When a thin film exposing the (100) face of Mn3Ga2Al2 (about 8 Å thick (on the ordered crystal's own axes), with In for the outermost Al) is calculated with LDA, the work function is 4.7 eV.
We ran PBEsol on the (110) surface plane of HfNbMn2 [P4/mmm] (8.7 Å film) and found that its work function is 4.5 eV.
We ran HSE06 on the (100) surface plane of YTi2Rh2 [I4/mmm] (6.3 Å film) and found that its work function is 3.8 eV.
When a V_Ca^× center in a sheet of CaO4Cl2 (28-atom cell) is calculated with PBEsol, the work function is 4.6 eV.
We ran HSEsol on the (100) surface plane of MnAuAg [I4mm] (8.3 Å film) and found that its work function is 4.1 eV.
When a (100) film of ZrMo4 (about 7 Å thick ({210} on the underlying cubic axes), with W for the outermost Mo) is calculated with HSE06, the work function is 4.5 eV.
When the (11-20) surface plane of iridium(VI) oxide [R-3c] (9.6 Å film) is calculated with HSE06, the work function is 7.0 eV.
We ran LDA on a thin film exposing the (101) face of SrRuGa (about 8 Å thick (on the ordered crystal's own axes), with Sn for the outermost Ga) and found that its work function is 4.2 eV.